First-principles data

transition-state theory on r2SCAN+rVV10 gives the reaction O-Cu(acac)* + H2 → O-CuH* + Hacac (co-reactant's ligand exchange; following O-H* + Cu(acac)2 → O-Cu(acac)* + Hacac; the grafted Cu is bonded to one O of the surface) on α-cristobalite SiO<sub>2</sub>(101) with 4.9 Q3 silanols (single Si-OH) per nm² (surface cell area 1.63 nm²) (remark: this method missed its lab check on barriers; the products lie above the transition state) a log10 of the gas-surface reaction rate in s⁻¹ per free site at a reactant gas pressure of 1 Torr and 100 °C of -11.9, a log10 of the gas-surface reaction rate in s⁻¹ per free site at a reactant gas pressure of 1 Torr and 200 °C of -8.7, a log10 of the gas-surface reaction rate in s⁻¹ per free site at a reactant gas pressure of 1 Torr and 300 °C of -6.6 and a log10 of the gas-surface reaction rate in s⁻¹ per free site at a reactant gas pressure of 1 Torr and 400 °C of -5.1.

HSE06 gives the point defect Cd<sub>In</sub> in InN (remark: an unsure finite-size correction; not converged with the cell's size; this method missed its lab check on levels) a zero-phonon line energy E<sub>ZPL</sub> for capture of an electron by the defect with charge 0 of 0.29 eV, an E<sub>rel</sub> (e⁻ capture at q = 0) of 0.23 eV, an avg. phonon energy (e⁻ capture at q = 0) of 46 meV, a S (Huang–Rhys, lower bound) for e⁻ capture at q = 0 of 5.0 and a classical ΔE<sub>b</sub> for nonradiative electron capture at charge 0 of 0.00 eV.

r2SCAN+rVV10 on r2SCAN geometries predicts that an extra Sr atom in amorphous HfO2 (charge +2, mean over cells) (remark: not checked against measurements; a learned potential made the glass; a lower path may be missing; a saddle is unconfirmed; the glass settles at the lowest site, which raises the barrier) has an effective migration barrier over 10 Å, measured from the lowest site of 6.26 eV.

r2SCAN+rVV10 predicts that the reaction MeOH → OMe* + H* (dissociative adsorption) on bare AlN film surface, (10-10) orientation (surface cell area 0.93 nm²) has a d(H–N) at the TS (bond formed) of 1.64 angstrom, a d(O–Al) at the TS (bond formed) of 1.87 angstrom, a TS bond length of the H–O bond that is cleaved of 1.08 angstrom and a lower bound on ν<sub>imag</sub> at the transition state of 349 cm⁻¹.

PW6B95-D3(BJ)//ωB97X-D3(BJ) predicts that the gas-phase acac/silyl exchange Ir(acac)(cod) + SiHCl<sub>3</sub> → Ir(SiCl<sub>3</sub>)(cod) + Hacac (Hacac: acetylacetone (enol), acac: acetylacetonate, cod: 1,5-cyclooctadiene) (remark: not checked against measurements) has an enthalpy of the singlet transition state for step 2 of 2 relative to the separated reactants at 298 K of 32.0 kJ/mol.

optB88-vdW//rev-vdW-DF2 gives the reaction Me-amd* → CH3NC(CH3)NCH2* + H* on Sc/Si-terminated ScSi(010) (axes c < a < b) (Me-amd: N,N'-dimethylacetamidinate) (remark: the same calculation in rev-vdW-DF2 missed its lab check) an intrinsic activation energy of the surface step, from the adsorbed reactant of 1.45 eV.

rev-vdW-DF2 gives MoCl<sub>5</sub>* dissociation to MoCl<sub>4</sub>* + Cl* on H/Mo(321) with 10.8 H atoms/nm² (1.11 nm² surface supercell) (remark: the saddle has no imaginary mode on a rigid slab; the layer rearranges into a higher form than its reference, and a lower one may exist; further bonds break past the saddle) a Mo-Cl bond length in the transition state (breaking bond) of 3.14 angstrom, a transition-state net Bader charge of the adsorbate of -1.72 e and a zero-point energy correction to the forward activation energy of -0.01 eV.

PBEsol on HSE06 geometries predicts that the N<sub>O</sub>–Li<sub>Mg</sub> pair in MgO (charge +1, spin 1/2, about C1 symmetry, nucleus: Mg with 5 O at 2.04 to 2.12 Å and 1 N at 2.32 Å, 2.32 Å from the atom with the most spin, mean of 2 alike) (remark: this charge is never the stable one; the isotropic part lacks core polarization) has an isotropic HFCC of magnesium-25 of -2.45 MHz and a ²⁵Mg axial hyperfine parameter b (A∥ = a + 2b) of -0.99 MHz.

RPBE on r2SCAN geometries predicts that one impact of a neutral 15 eV Ar atom on GaN(0001) with 0.75 ML Cl (three per four top-layer Ga atoms) (normal-incidence trajectory, lateral offset 1.42 Å from Cl (1.8 Å above top) and 0.16 Å from Ga (0.1 Å below top), T = 0 K, evaluated when the force on the projectile is greatest) (remark: not checked against measurements; one trajectory, not a mean) has a potential energy V (zero for the slab at rest with the projectile far away) of 5.33 eV.

PBEsol on HSE06 geometries predicts that the Va<sub>Sn</sub>–Nb<sub>Sn</sub> pair in tetragonal rutile SnO<sub>2</sub> (charge -2, spin 1/2, about C1 symmetry, nucleus: Sn with 6 O at 2.04 to 2.08 Å, 3.98 Å from the atom with the most spin) has an integrated spin magnetization in the atom's Voronoi volume of -0.001 electrons.

PBEsol ΔSCF on r2SCAN geometries gives an O atom (bonded to 1 Si at 1.86 Å, 2 Hf at 2.19 to 2.43 Å and 2 Ti at 2.42 to 2.43 Å; bonded to the added Si; 1.3 Å outside the electrode's outer plane that the polarization points towards) at Si on Ti's site (in the electrode's outer plane that the polarization points towards) in a stack of orthorhombic Hf<sub>0.5</sub>Zr<sub>0.5</sub>O<sub>2</sub> slab between the (111) surfaces of two TiN electrodes, with a further 5.6 O atoms per square nanometre (remark: atoms' shifts narrowly missed their lab check; one small model of the interface; the oxide has a head-to-head domain wall; the shift's zero is unsure by a few tenths of an eV) an O 1s core-level binding-energy shift relative to the mean line 3 to 5.5 Å from the metal in the defect-free orthorhombic Hf<sub>0.5</sub>Zr<sub>0.5</sub>O<sub>2</sub> of 0.38 eV, an initial-state part of the O 1s shift (relative to the mean line 3 to 5.5 Å from the metal in the orthorhombic Hf0.5Zr0.5O2 without the defect) of 0.68 eV and a final-state (screening) part of the O 1s shift (relative to the mean line 3 to 5.5 Å from the metal in the orthorhombic Hf0.5Zr0.5O2 without the defect) of -0.30 eV.

rev-vdW-DF2 predicts that the band of the antisymmetric Hf-O stretch of OH bonded to two Hf (one mode per cell) at the reacting site before the step O-H* + O-HfCl3* → (O)2HfCl2* + HCl (earlier: HfCl4 binds at O-H and loses Cl as HCl) on a-HfO<sub>2</sub> terminated by OH at an areal density of 6.7 nm⁻² (1.2 nm² supercell) (remark: such values missed their lab check in r2SCAN+rVV10; one small patch, and a learned potential made the glass) has a band position (harmonic approximation) of 500 cm⁻¹.